Computed values

Crystal	Symmetry	Case	Functional	Remark	Result
OsTlCl6	R-3m	-	r2SCAN meta-GGA	-	lattice parameter along the a axis 9.581 Å; c-axis lattice parameter 8.244 Å; ρ_calc 4.617 g/cc; average nearest-neighbor distance 2.437 Å
Ga4NAs3	Amm2	-	SevenNet-0 (machine-learned potential)	without LO-TO splitting	top zone-centre optical mode 369 1/cm
Ti6PdAg	Pm-3	-	optPBE-vdW	-	cell volume per atom 16.6 Å³/atom
Ga8PAs5Sb2	R3m	-	HSE06 hybrid DFT	-	calculated lowest direct band-gap energy E_dir 0.361 eV; hole eff. mass (directional harmonic avg.) 0.154 m_0
La6MoO12	R-3	+1.5% biaxial strain in the (10-10) plane, other dimensions held	r2SCAN+D3(BJ)	-	average ε∞ 4.532; zero-frequency electronic refractive index (directional average) 2.129
PdCuGa2	P4/mmm	-	AM05	without LO-TO splitting	top zone-centre optical mode 207 1/cm
Ba2ScLiO4	P4/mmm	-	SCAN+rVV10	-	hole eff. mass (directional harmonic avg.) 0.949 m_0
RbMgAgTe2	I-4m2	-	DFT (PBEsol)	-	static relative permittivity 11.5
K3Cu3P2	R-3m	-	PET-OMAD-S (machine-learned potential)	-	ΔHf -0.30 eV per atom
FrInSe2	R-3m	-	r2SCAN meta-GGA	-	ΔHf -0.97 eV per atom
YAsTe	P4/nmm	at 3 GPa	rev-vdW-DF2	-	electronic density of states near the Fermi level (within about 0.2 eV) 0.345 states/eV per atom
SnHfSi2O8	Cmmm	on the lattice of SnGeSi2O8	HSEsol	-	calculated lowest direct band-gap energy E_dir 5.398 eV